DFT results

diffusive transport of phosphorus along the Σ3[1-10](111) symmetric tilt GB in rhodium (fcc); r²SCAN (remark: this method missed its lab check); energy of the substitutional P above the most stable state of P there: 0.00 eV; energy of the pair of substitutional P and a vacancy on Rh sites above the most stable state of P there: 1.14 eV; energy of the P interstitial or interstitialcy above the most stable state of P there: 1.09 eV
P diffusion along the coincidence interface of Mo(001) with TiN(001), matched at 8:9 surface cells, rotated by 45°, TiN strained by -0.7% and -0.7%; PBEsol (remark: the same calculation in r2SCAN missed its lab check; an idealized interface); energy of the substitutional P above the most stable state of P there: 0.00 eV; energy of the pair of substitutional P and a vacancy on Mo sites above the most stable state of P there: 0.80 eV; energy of the P interstitial or interstitialcy above the most stable state of P there: 1.11 eV
P diffusion along the coherent interface of Rh(111) with Ru(0001), commensurate 1:1 supercell, rotated 0°, with Ru strained -0.6%/-0.6%; r²SCAN (remark: this method missed its lab check; an idealized interface); energy of the substitutional P above the most stable state of P there: 0.00 eV; energy of the pair of substitutional P and a vacancy on Rh sites above the most stable state of P there: 1.31 eV; energy of the P interstitial or interstitialcy above the most stable state of P there: 0.94 eV